First-principles data

[AM05] monoclinic Lu₂Si₂O₇ (C2/m, no. 12), Se dopant on a Si site, 1 in 6 (remark: doubtful: it includes the strain energy of another functional's geometry): ΔE_sub = 8.37 eV
[r2SCAN+D3(BJ)] trigonal Hf₂PtS₆ (hafnium platinum sulfide) (P3̄m1, no. 164), I dopant on a S site (site 3 of 3), 1 in 24: ΔE_sub = 1.18 eV
[r2SCAN] rhombohedral intermetallic Sc₃Pd₄Ag (R3̄m, no. 166), Cu dopant on a Pd site (next to 3 Ag, 6 Pd and 5 Sc), 1 in 16: ΔE_sub = 1.22 eV
[HSE06] HfNbCoSi2 (C2/m), Ga substituting for Si (next to 3 Co, 4 Hf, 1 Nb and 1 Si), 1 in 12: ΔE_sub = 1.25 eV
[r2SCAN] rhombohedral intermetallic LaPd₂Ga (R3̄m, no. 166), In dopant on a Ga site, 1 in 8: ΔE_sub = 0.25 eV
[PBEsol] monoclinic InGa₄Al₃As₈ (indium gallium aluminum arsenide) (Pm, no. 6), Si dopant on a Ga site (site 4 of 4), 1 in 16 (remark: doubtful): ΔE_sub = 1.08 eV
[HSE06] trigonal intermetallic YPdZn (P31m, no. 157), In dopant on a Zn site, 1 in 9: ΔE_sub = -0.37 eV
[HSE06] tetragonal Mo₂FeB₂ (molybdenum iron boride) (P4/mbm, no. 127), C dopant on a B site, 1 in 12 (remark: doubtful: it includes the strain energy of another functional's geometry): ΔE_sub = 1.96 eV